LDA gives the (11-20) surface of Al2NP (space group P3m1) (6.9 Å film) an EA of 3.8 eV.

PBE gives CuPt-ordered In0.5Al0.5P(11-20) (space group R3m) (t_film = 4.0 Å) an EA of 3.7 eV.